{"formula": "aluminum bismuth lanthanum oxide glass (Bi/(Al+Bi+La) = 0.35, La/(Al+Bi+La) = 0.14)", "xc": "r²SCAN+rVV10", "remark": "a learned potential made the glass", "mass density ρm [g cm⁻³]": 5.981, "Young's modulus [GPa]": 83.7, "mean number of nearest neighbours around a cation": 4.97, "bond length averaged over all bonds [angstrom]": 2.116, "formation energy [eV per atom]": -2.64}
{"formula": "Si-B-O-N glass (cation ratio Si:B = 95:5, N/(N+O) = 0.62)", "xc": "r²SCAN+rVV10", "remark": "a learned potential made the glass", "mass density ρm [g cm⁻³]": 2.781, "Young's modulus [GPa]": 181, "mean number of nearest neighbours around a cation": 3.95, "bond length averaged over all bonds [angstrom]": 1.695, "formation energy [eV per atom]": -1.68}
{"formula": "amorphous Si15S85", "xc": "a learned potential", "ρ_mass [g cm⁻³]": 1.786, "number density [atoms/nm³]": 34.19, "average coordination": 2.305}
{"formula": "Hf-Lu-Sr-O-N glass (cation ratio Hf:Lu:Sr = 85:9:6, N/(N+O) = 0.5)", "xc": "r²SCAN+rVV10", "remark": "a learned potential made the glass", "mass density ρm [g cm⁻³]": 9.726, "Young's modulus [GPa]": 154, "mean number of nearest neighbours around a cation": 5.88, "bond length averaged over all bonds [angstrom]": 2.182, "formation energy [eV per atom]": -2.70}